{"formula": "α-cristobalite SiO2(101) surface with 4.9 single silanol groups per nm²", "case": "band of the Si-O stretch of OH bonded to Hf and Si (one mode per cell) at the reacting site before the step O-HfI3* + NH3 → O-HfI2(NH2)* + HI (earlier: HfI4 binds at O-H and loses I as HI), simulation cell of 1.6 nm²", "xc": "r2SCAN+rVV10", "remark": "such values missed their lab check in r2SCAN+rVV10; less sure, as it couples to atoms that were held", "harmonic wavenumber [cm-1]": 817, "harmonic wavenumber with D in place of H [cm-1]": 803}